DFT results

Sb3ScSe4Te2, nanosheet by DFT-PBE (remark: doubtful) -> electron affinity χ 4.32 eV
S5SeSn3, nanosheet by optB86b-vdW (remark: doubtful) -> electron affinity χ 5.35 eV
HfS4Sn, nanosheet by DFT-r2SCAN -> electron affinity χ 6.18 eV
ordered MoS0.5Se1.5, nanosheet, +2% uniaxial strain in its plane, at right angles to a shortest lattice vector by HSEsol (remark: doubtful) -> electron affinity χ 3.76 eV
MgCl2, sheet by DFT-PBEsol -> electron affinity χ 2.19 eV
ordered InTe0.5Se0.5, nanosheet, +1% uniaxial strain in its plane, at right angles to a shortest lattice vector by DFT (LDA) (remark: doubtful) -> electron affinity χ 4.37 eV
CdI2, sheet, -1.5% biaxial strain in its plane by DFT-PBEsol -> electron affinity χ 3.81 eV
ordered Sn0.5Ge0.5S, nanosheet by rev-vdW-DF2 -> electron affinity χ 4.01 eV
BrINi, nanosheet, +2% biaxial strain in its plane by DFT-PBE (remark: doubtful) -> electron affinity χ 4.60 eV
WSSe, sheet, +2% biaxial strain in its plane by DFT-PBEsol (remark: doubtful) -> electron affinity χ 3.58 eV
ordered W0.5Mo0.5S2, nanosheet by DFT-PBEsol -> electron affinity χ 5.63 eV
CPH6F, nanosheet by DFT (LDA) (remark: doubtful) -> electron affinity χ 2.52 eV